formula  case  method  remark  lowest principal static permittivity  middle principal static permittivity  highest principal static permittivity
perovskite SrZrO3 with 1 C for Zr in 8 formula units  stress-free, space group P1, pseudocubic axes a ≤ b ≤ c, single domain at 0 K and fixed strain  PBEsol  the same calculation in r2SCAN+rVV10 missed its lab check  26.9  27.5  32.9
perovskite KNbO3  (110) film at -2% biaxial strain, space group Amm2, pseudocubic axes a ≤ b, single domain at 0 K and fixed strain  r2SCAN+rVV10 with PBEsol's Born charges and ε∞  this method missed its lab check; the cell is polar, so this may be a frozen ferroelectric's response  26.7  34.1  191
rutile-phase TiO2 containing 1 Be and 1 W in place of Ti atoms per 16 formula units  configuration: lowest energy found, geometry: stress-free, space group: P1, axes: ideal rutile with a ≤ b, single domain, 0 K, fixed strain  LDA  the same calculation in r2SCAN+rVV10 missed its lab check; the rutile cell is partly reconstructed; the rutile cell can't hold a distortion that may lower it; the cell is polar, so this may be a frozen ferroelectric's response; undoped rutile TiO2 comes out much too soft  84.3  104  143
perovskite SrZrO3:Hf (4 Hf_Zr per 8 f.u.)  1 SQS cell, unstressed, sp. gr. P-1, a_pc ≤ b_pc ≤ c_pc, monodomain, 0 K, const. strain  r2SCAN+rVV10 with PBEsol's Born charges and ε∞  this method missed its lab check  28.2  31.8  32.0
CaTiO3 (perovskite, 8 f.u. cell, 1 Nd in place of Ca, 1 Al in place of Ti)  single-domain crystal at 0 K modeled by one zero-stress SQS, strain held fixed, space group P1, pseudocubic lattice constants a ≤ b ≤ c  LDA  the same calculation in r2SCAN+rVV10 missed its lab check; the perovskite cell's tilts and polarity may come from its cation order; the cell is polar, so this may be a frozen ferroelectric's response; r2SCAN+rVV10 overestimates undoped CaTiO3's permittivity  99.2  103  124